Calculated properties

PBEsol on r²SCAN+rVV10 geometries gives a free-standing HfO<sub>2</sub> slab (parent phase: tetragonal P42/nmc, orientation: (100), cation layers: 8) (indices based on a 3.6 × 3.6 × 5.2 Å unit cell, F substituted for 1 O per 37 Å² on each face, 2 F per O removed) (remark: not checked against measurements; it may have no barrier to the lower form; only metastable) a surface formation energy (mean of both faces, relative to the crystal and free HF and H2O at 0 K) of 0.33 J/m^2 and a magnitude of the vacuum potential step across the slab of 0.00 eV.
r²SCAN+rVV10 gives a free-standing (201) film of 8 cation layers cut from antipolar orthorhombic (Pbca) ZrO2 (indexed on a 10.1 × 5.3 × 5.1 Å cell, with 6 H2O taken up on each face per 75 Å² cell) (remark: this method missed its lab check) a surface formation energy (mean of both faces, relative to the crystal and free H2O at 0 K) of -0.07 J/m^2 and a [E(slab + n H<sub>2</sub>O) − E(bare slab) − n E(H<sub>2</sub>O)]/n of -1.435 eV.